Simulation summary

Calculations on a (11-20) slab of InN4ScY2 (space group #166) (8.4 Å film) with PBEsol yield a mean nearest-neighbour distance of 2.218 Å, a distance between the top and bottom atomic planes of the slab of 6.693 Å and a shortest nearest-neighbor distance of 2.133 Å.

With PBEsol, we obtain for a (110) film of barium sulfide (about 11 Å thick, with Sr for the outermost Ba) a mean nearest-neighbour distance of 3.004 Å, a separation of the outermost nuclei along the surface normal of 8.661 Å and a nearest-neighbor distance between a substituted site and the rest of the film of 2.899 Å.

With PBEsol, we obtain for a (10-10) film of ZrN (about 11 Å thick, with P for the outermost N) a mean nearest-neighbour distance of 2.313 Å, a separation of the outermost nuclei along the surface normal of 11.16 Å and a nearest-neighbor distance between a substituted site and the rest of the film of 2.601 Å.

Calculations on a (100) slab of GeSbTi (space group #129) (3.7 Å film) with PBEsol yield a mean nearest-neighbour distance of 2.618 Å, a distance between the top and bottom atomic planes of the slab of 2.113 Å and a shortest nearest-neighbor distance of 2.537 Å.

With PBE, we obtain for a (100) slab of Pb6S5Se (space group #12) (19.2 Å film) a mean nearest-neighbour distance of 2.836 Å, a distance between the top and bottom atomic planes of the slab of 17.09 Å and a shortest nearest-neighbor distance of 2.684 Å.

Calculations on a sheet of alpha-titanium tribromide (2 layers) with PBE+D3(BJ) yield a mean nearest-neighbour distance of 2.571 Å, a separation of the outermost nuclei along the surface normal of 9.242 Å and an average interlayer spacing of 6.218 Å.

With PBE, we obtain for a (11-20) slab of Ba3K2Sr3 (space group #160) (3.5 Å film) a mean nearest-neighbour distance of 4.264 Å, a distance between the top and bottom atomic planes of the slab of 0.000 Å and a shortest nearest-neighbor distance of 4.182 Å.

With PBE, we obtain for a (11-20) slab of HfZr (space group #187) (9.7 Å film) a mean nearest-neighbour distance of 3.043 Å, a distance between the top and bottom atomic planes of the slab of 7.784 Å and a shortest nearest-neighbor distance of 3.011 Å.

With r²SCAN, we obtain for a (010) slab of BiBrCdS2 (space group #12) (8.0 Å film) a mean nearest-neighbour distance of 2.610 Å, a distance between the top and bottom atomic planes of the slab of 6.628 Å and a shortest nearest-neighbor distance of 2.549 Å.

With PBE, we obtain for a (0001) film of Co (about 14 Å thick, with Ir for the outermost Co) a mean nearest-neighbour distance of 2.477 Å, a separation of the outermost nuclei along the surface normal of 12.38 Å and a nearest-neighbor distance between a substituted site and the rest of the film of 2.604 Å.

Calculations on a (11-20) slab of Al2InP3 (space group #156) (7.9 Å film) with PBEsol yield a mean nearest-neighbour distance of 2.368 Å, a distance between the top and bottom atomic planes of the slab of 6.766 Å and a shortest nearest-neighbor distance of 2.319 Å.

With PBEsol, we obtain for a (100) slab of θ-Al2Cu (12.0 Å film) a mean nearest-neighbour distance of 2.490 Å, a distance between the top and bottom atomic planes of the slab of 10.55 Å and a shortest nearest-neighbor distance of 2.413 Å.

With PBEsol, we obtain for a (10-10) slab of hexagonal close-packed ruthenium (4.7 Å film) a mean nearest-neighbour distance of 2.565 Å, a distance between the top and bottom atomic planes of the slab of 2.818 Å and a shortest nearest-neighbor distance of 2.565 Å.

Calculations on a (010) slab of NbO5V (space group #8) (3.7 Å film) with PBEsol yield a mean nearest-neighbour distance of 1.734 Å, a distance between the top and bottom atomic planes of the slab of 2.683 Å and a shortest nearest-neighbor distance of 1.609 Å.

With PBE, we obtain for a (010) slab of rubidium aluminate (space group #33) (8.0 Å film) a mean nearest-neighbour distance of 2.006 Å, a distance between the top and bottom atomic planes of the slab of 7.044 Å and a shortest nearest-neighbor distance of 1.682 Å.

With PBE, we obtain for a (010) slab of CdMgO4Zn2 (space group #8) (5.1 Å film) a mean nearest-neighbour distance of 1.952 Å, a distance between the top and bottom atomic planes of the slab of 3.625 Å and a shortest nearest-neighbor distance of 1.876 Å.

Calculations on a (001) slab of monoclinic AlGaO3 (16.5 Å film) with LDA yield a mean nearest-neighbour distance of 1.830 Å, a distance between the top and bottom atomic planes of the slab of 15.16 Å and a shortest nearest-neighbor distance of 1.800 Å.

With PBEsol, we obtain for the (11-20) surface of Si2CGe (space group P3m1) (3.4 Å film) a mean nearest-neighbour distance of 1.920 Å, a distance between the top and bottom atomic planes of the slab of 2.865 Å and a shortest nearest-neighbor distance of 1.766 Å.

With LDA, we obtain for the (10-10) surface of AuAgSn2 (space group P-3m1) (14.9 Å film) a mean nearest-neighbour distance of 2.750 Å, a distance between the top and bottom atomic planes of the slab of 13.20 Å and a shortest nearest-neighbor distance of 2.724 Å.

With r²SCAN, we obtain for the (110) surface of vacancy-ordered double perovskite Cs2WCl6 (space group Fm-3m) (7.2 Å film) a mean nearest-neighbour distance of 2.635 Å, a distance between the top and bottom atomic planes of the slab of 6.830 Å and a shortest nearest-neighbor distance of 2.355 Å.

Calculations on a (100) slab of cristobalite silica (space group #92) (7.6 Å film) with r²SCAN yield a mean nearest-neighbour distance of 1.615 Å, a distance between the top and bottom atomic planes of the slab of 4.541 Å and a shortest nearest-neighbor distance of 1.609 Å.

With PBE, we obtain for the (010) surface of Ga2AlAs2Sb (space group Cm) (8.4 Å film) a mean nearest-neighbour distance of 2.509 Å, a distance between the top and bottom atomic planes of the slab of 7.074 Å and a shortest nearest-neighbor distance of 2.454 Å.

Calculations on a (11-20) slab of In2NP (space group #156) (9.5 Å film) with PBEsol yield a mean nearest-neighbour distance of 2.222 Å, a distance between the top and bottom atomic planes of the slab of 8.720 Å and a shortest nearest-neighbor distance of 2.059 Å.

With PBE, we obtain for a (10-11) slab of As2CaZn2 (space group #164) (9.7 Å film) a mean nearest-neighbour distance of 2.582 Å, a distance between the top and bottom atomic planes of the slab of 9.492 Å and a shortest nearest-neighbor distance of 2.441 Å.

Calculations on a (100) slab of Ag3Al4 (space group #12) (5.7 Å film) with PBEsol yield a mean nearest-neighbour distance of 2.693 Å, a distance between the top and bottom atomic planes of the slab of 4.733 Å and a shortest nearest-neighbor distance of 2.655 Å.

Calculations on a (11-20) slab of CuPt-ordered GaInSb2 (4.5 Å film) with PBEsol yield a mean nearest-neighbour distance of 2.660 Å, a distance between the top and bottom atomic planes of the slab of 3.050 Å and a shortest nearest-neighbor distance of 2.608 Å.

With PBE, we obtain for a (001) slab of Cl2Hg3O2 (space group #14) (6.4 Å film) (remark: doubtful: the cells may differ in a second way, such as a distortion that only some of them made, so their differences needn't come from the stated change) a mean nearest-neighbour distance of 2.093 Å, a distance between the top and bottom atomic planes of the slab of 8.847 Å and a shortest nearest-neighbor distance of 1.986 Å.

Calculations on a (010) slab of PtSi2Zr (space group #26) (20.8 Å film) with PBEsol yield a mean nearest-neighbour distance of 2.539 Å, a distance between the top and bottom atomic planes of the slab of 19.76 Å and a shortest nearest-neighbor distance of 2.446 Å.

Calculations on the (0001) surface of Pt2Si3 (space group P63/mmc) (18.0 Å film) with PBEsol yield a mean nearest-neighbour distance of 2.436 Å, a distance between the top and bottom atomic planes of the slab of 15.95 Å and a shortest nearest-neighbor distance of 2.345 Å.

With PBEsol, we obtain for the (010) surface of PtNiSi2 (space group Pmc21) (5.8 Å film) a mean nearest-neighbour distance of 2.301 Å, a distance between the top and bottom atomic planes of the slab of 4.500 Å and a shortest nearest-neighbor distance of 2.276 Å.

Calculations on a (10-10) slab of HfN3Zr2 (space group #164) (11.1 Å film) with PBEsol yield a mean nearest-neighbour distance of 2.164 Å, a distance between the top and bottom atomic planes of the slab of 9.800 Å and a shortest nearest-neighbor distance of 2.018 Å.

With PBE, we obtain for the (11-20) surface of GaAlAsSb (space group R3m) (6.4 Å film) a mean nearest-neighbour distance of 2.532 Å, a distance between the top and bottom atomic planes of the slab of 4.958 Å and a shortest nearest-neighbor distance of 2.452 Å.